Simulation summary

## BiCdO2I (P4mm), (100) surface
r2SCAN+D4 results
remark: perhaps lowered by a distortion
E_surf: 0.5 J/m²

## cubic Cr2Be3Si(110) surface (P4_332)
DFT (r2SCAN) results
E_surf: 2.1 J/m²

## Zr2VAl3 (R-3m), (12-32) surface
DFT (PBEsol) results
E_surf: 2.1 J/m²

## cubic Ba2IrTaO6(110) surface (Fm-3m)
DFT (PBEsol) results
E_surf: 1.6 J/m²